compound	space group	case	theory	remark	result
Sn2SiGe3	P3m1	neutral Si vacancy (next to 4 Sn), 36-atom cell	HSE06 hybrid DFT	doubtful	net spin magnetic moment per cell 0.500 μ_B; highest spin moment of any atom 0.048 μ_B
Suzuki-type MgLi6Cl8	Fm-3m	-	DFT (PBE)	-	computed largest spacing between adjacent energy levels near the Fermi level 6.143 eV; computed energy gap between occupied and unoccupied states 6.143 eV
InSbTe3	R3m	two-dimensional structure, thickness of 2 layers	PBEsol+D3(BJ)	doubtful	electronic density of states near the Fermi level (within about 0.2 eV) 0.114 states/eV per atom
Mo3Nb2HfN6	P-6m2	-	PBE+SOC	-	electronic density of states near the Fermi level (within about 0.4 eV) 0.466 states/eV per atom